DFT results

crystal  symmetry  case  theory  IP [eV]
K2MoOCl5  Pnma  (100) surface, ending in half a plane of O2Cl2 over Mo, 2 Cl, 2 K, Cl, 2 Cl, Cl, 2 K, 2 Cl, Mo and O2Cl2, from the bulk band edges  HSE  7.4
(041)-oriented Sr₅Al₂As₆ surface  Pbam  Al termination above As, from the bulk band edges  HSE  3.8
(101̄1)-oriented BaSrSeS surface  R3m  a half-occupied layer of Ba termination above Se, from the bulk band edges  r2SCAN+rVV10  4.1
(101)-oriented ZnNi₄O₅ surface  C2/m  ZnNi₄O₅ termination above ZnNi₄O₅, from the bulk band edges  r2SCAN+U  5.1
Ag2CuPS4  I-4  (001) surface, ending in Cu (out of AgCu) over 2 S, from the bulk band edges  r²SCAN  5.3
(001)-oriented K₂Na(CO₃)(HCO₃)·2H₂O surface  Pnma  H termination above 2 O, from the bulk band edges  HSE  7.3
Cu2SiS3  Cmc21  (010) surface, ending in Cu2SiS3 over Cu2SiS3, from the bulk band edges  r²SCAN  5.3
(100)-oriented In₂TeSe₄ surface  I4/m  Se termination above Se and In₂Te, from the bulk band edges  r2SCAN+rVV10  6.3